When IrSBr (Pmmn) is calculated with r2SCAN+rVV10, the E_above_hull is 25 meV per atom, the cohesion energy is 4.49 eV per atom, the volumetric mass density is 7.67 g/cm³ and the energy of formation including the spin-orbit interaction is -0.431 eV per atom.

We ran r²SCAN on Ba2Pt12Ga7 (P-6) and found that its ħω_p is 2.55 eV, its root mean square (RMS) electron velocity on the Fermi surface is 3.32 ×10⁵ m/s, its product of electrical resistivity ρ and carrier mean free path λ is 26.9 ×10⁻¹⁶ Ω m², its plasma frequency along the direction where it is lowest is 2.40 eV, its largest principal value of ω_p is 2.82 eV and its electrical resistivity times electron mean free path (ρ·λ) for transport along the best axis is 22.9 ×10⁻¹⁶ Ω m².

When Mg2FeRh5B2 (P4/mbm) is calculated with r²SCAN, the N_3d(E_F) of Fe in states/(eV·Fe atom) is 0.22, the N_4d(E_F) of Rh in states/(eV·Rh atom) is 0.31 and the N_2p(E_F) of B in states/(eV·B atom) is 0.14.

When EuPtIn4 (Cmcm) is calculated with r²SCAN, the max. atomic-sphere spin moment m_s is 6.84 Bohr magnetons.